Computed values

compound; space group; system; method; remark; enthalpy of formation [eV/atom]
Ni4PtSi3; R3; -; GGA-PBE; -; -0.44
orthorhombic Ta2LiNaS6; Cmmm; -; GGA-PBEsol; -; -0.93
cubic Tl2MoKF6; Fm-3m; -; GGA-PBE; -; -2.20
In3GaO6; R-3; R-3 order with 12% unlike pairs; r2SCAN meta-GGA; doubtful: it includes the strain energy of another functional's geometry; -1.89
NiCu2; Immm; -; MACE-MPA-0 (machine-learned potential); -; 0.03
trigonal NbHf2CN2; P-3m1; -; TPSS; doubtful: it includes the strain energy of another functional's geometry; -1.38
orthorhombic In3YN4; Cmmm; -; GGA-PBEsol; doubtful: it includes the strain energy of another functional's geometry; -0.38
hexagonal WSbF; P-6m2; -; PET-MAD-S 1.6 (machine-learned potential); doubtful: it includes the strain energy of another functional's geometry; -0.22
monoclinic Ru5Nb3WTi; Pm; -; GGA-PBE; -; -0.27
hexagonal VCsI3; P6_3/mmc; FM; revPBE; doubtful: it includes the strain energy of another functional's geometry; -0.97
cubic SnHfLaNaO6; F-43m; -; LAK; doubtful: it includes the strain energy of another functional's geometry; -2.97
tetragonal Cu4GeSiO8; I-4; -; SevenNet-0 (machine-learned potential); doubtful: it relaxed to a cell whose proportions differ from the given one's by over 8%; -1.18